Simulation summary

## TiSn2NbSe3S5 (Pm, #6)
r2SCAN+D3(BJ) results
volume: 23 Å³ per atom